Computed values

- amorphous ternary oxide containing gallium and zinc in a mole ratio of 1 to 1, Zn atom (bonded to 4 O; 3.95 Å from the defect) at interstitial H (charge +1; as a hydroxyl; nearest metals Zn at 2.4 Å, Zn at 2.4 Å, Zn at 2.6 Å, Ga at 2.7 Å and Zn at 2.7 Å): r²SCAN (remark: not checked against measurements; a learned potential made the glass; includes a lasting rearrangement of the glass; without the cell's charged background, about 0.2 eV higher per unit of positive charge; with the core hole its sign may differ) Zn 1s binding energy shift without final-state effects, relative to the Zn average in the defect-free film -0.14 eV, initial-state zinc 1s core-electron binding energy minus that of the same atom without the defect -0.16 eV